Q: What does HSE06@PBE give for ZnSnO2 in P4mm?
A: The computed bandgap energy is 2.33 eV.